Calculated properties

When Nb4N3 (space group R-3m, rhombohedral) is calculated with GGA-PBEsol, the mean density of states in a window of roughly ±0.2 eV centred on EF is 0.440 states/eV per atom.